Simulation summary

glassy In2O3, In atom (bonded to 5 O; 3.64 Å from the defect) at interstitial H (charge +1; as a hydroxyl; nearest metals In at 2.9 Å, In at 2.9 Å, In at 2.9 Å, In at 3.1 Å and In at 3.1 Å) by r2SCAN (remark: not checked against measurements; a learned potential made the glass; without the cell's charged background, about 0.2 eV higher per unit of positive charge; with the core hole its sign may differ) => initial-state ΔBE(In 1s) vs. the In mean in the defect-free film 0.09 eV, initial-state contribution to the In 1s binding energy shift, referenced to the same atom with no defect present -0.06 eV
amorphous indium zinc oxide with an atomic In:Zn ratio of 1:1, In atom (neighbours O at 2.09, 2.15, 2.20, 2.28 and 2.35 Å; H at 1.97 Å; nearest metal In at 3.36 Å; 1.97 Å from the defect) at an O vacancy holding one H (charge +1; as H on metal; the missing O was bonded to 4 In; nearest metals In at 2.1 Å, In at 2.1 Å, In at 2.4 Å, In at 2.5 Å and In at 3.6 Å) by r2SCAN (remark: not checked against measurements; a learned potential made the glass; without the cell's charged background, about 0.2 eV higher per unit of positive charge; with the core hole its sign may differ) => initial-state ΔBE(In 1s) vs. the In mean in the defect-free film 0.11 eV, initial-state contribution to the In 1s binding energy shift, referenced to the same atom with no defect present 0.43 eV
glassy InGaZnO4, In atom (bonded to 6 O; 3.80 Å from the defect) at an O vacancy holding two H (charge 0; as two H on metals; the missing O was bonded to 2 Ga and 1 Zn; nearest metals Ga at 1.7 Å, Ga at 1.9 Å, Zn at 2.0 Å, Zn at 3.8 Å and In at 3.9 Å) by r2SCAN (remark: not checked against measurements; a learned potential made the glass; with the core hole its sign may differ) => initial-state ΔBE(In 1s) vs. the In mean in the defect-free film 0.30 eV, initial-state contribution to the In 1s binding energy shift, referenced to the same atom with no defect present -0.01 eV
a-In–Ga–Zn–O with cation ratio In:Ga:Zn = 4:1:1, In atom (bonded to 5 O; to 6 O without the defect; 2.60 Å from the defect) at an O vacancy (charge +2; the missing O was bonded to 3 In and 1 Ga; nearest metals Ga at 2.1 Å, In at 2.5 Å, In at 2.5 Å, In at 2.6 Å and Zn at 2.8 Å) by r2SCAN (remark: not checked against measurements; a learned potential made the glass; without the cell's charged background, about 0.2 eV higher per unit of positive charge; with the core hole its sign may differ) => initial-state ΔBE(In 1s) vs. the In mean in the defect-free film 0.40 eV, initial-state contribution to the In 1s binding energy shift, referenced to the same atom with no defect present 0.49 eV
amorphous indium zinc oxide with an atomic In:Zn ratio of 5:1, In atom (bonded to 5 O; to 6 O without the defect; 2.71 Å from the defect) at an O vacancy holding one H (charge -1; as H on metal; the missing O was bonded to 3 In; nearest metals In at 1.9 Å, In at 2.0 Å, In at 2.4 Å, In at 2.7 Å and Zn at 4.0 Å) by r2SCAN (remark: not checked against measurements; a learned potential made the glass; the structure isn't a minimum in HSE06; it may ionize in a larger cell; metals trap two of the electrons, and in HSE06 such forms are almost never as stable as charge +1; without the cell's charged background, about 0.2 eV higher per unit of positive charge; with the core hole its sign may differ) => initial-state ΔBE(In 1s) vs. the In mean in the defect-free film 0.24 eV, initial-state contribution to the In 1s binding energy shift, referenced to the same atom with no defect present 0.20 eV
amorphous In-Ga-Zn oxide (In:Ga:Zn = 3:1:2), In atom (bonded to 6 O; 3.42 Å from the defect) at interstitial H (charge -1; as H on metal; nearest metals Ga at 1.6 Å, In at 2.2 Å, Zn at 3.2 Å, Zn at 3.3 Å and Zn at 3.3 Å) by r2SCAN (remark: not checked against measurements; a learned potential made the glass; usually not the lowest form at this charge; without the cell's charged background, about 0.2 eV higher per unit of positive charge; with the core hole its sign may differ) => initial-state ΔBE(In 1s) vs. the In mean in the defect-free film 0.00 eV, initial-state contribution to the In 1s binding energy shift, referenced to the same atom with no defect present 0.09 eV
a-In–Ga–Zn–O with cation ratio In:Ga:Zn = 5:1:3, In atom (bonded to 5 O; 3.95 Å from the defect) at interstitial H (charge -1; as a hydroxyl; nearest metals In at 2.5 Å, In at 2.6 Å, In at 2.6 Å, In at 2.7 Å and Zn at 3.4 Å) by r2SCAN (remark: not checked against measurements; a learned potential made the glass; it may ionize in a larger cell; metals trap two of the electrons, and in HSE06 such forms are almost never as stable as charge +1; includes a lasting rearrangement of the glass; without the cell's charged background, about 0.2 eV higher per unit of positive charge; with the core hole its sign may differ) => initial-state ΔBE(In 1s) vs. the In mean in the defect-free film 0.12 eV, initial-state contribution to the In 1s binding energy shift, referenced to the same atom with no defect present 0.36 eV
amorphous indium gallium oxide with an atomic In:Ga ratio of 3:1, In atom (bonded to 6 O; 3.60 Å from the defect) at an O vacancy holding two H (charge 0; as two H on metals; the missing O was bonded to 3 In; nearest metals In at 1.9 Å, In at 2.1 Å, In at 2.1 Å, In at 3.7 Å and In at 3.7 Å) by r2SCAN (remark: not checked against measurements; a learned potential made the glass; with the core hole its sign may differ) => initial-state ΔBE(In 1s) vs. the In mean in the defect-free film 0.07 eV, initial-state contribution to the In 1s binding energy shift, referenced to the same atom with no defect present 0.07 eV